Calculated properties

Task: estimate the DFT-r2SCAN result for Pb2Si6C5Ge3 [P3m1].
Answer: density of states within about 0.4 eV of the Fermi level 0.237 states/eV per atom

Q: What does DFT-HSE06 give for Ge2Au2Te5 [P-3m1]?
A: The calculated band gap is 0.0 eV.